Calculated properties

With DFT (r2SCAN), we obtain for the Mössbauer signal from 121Sb nuclei in hexagonal LaRh6Sb4 [P-6m2, No. 187] a mean isomer shift against InSb of 2.06 mm/s.